Formula & Symmetry & Method & ΔH$_f$ [eV per atom] \\
\hline
PdY$_3$Zn$_2$ & P$\bar{3}$m1, trigonal & LDA & -0.54 \\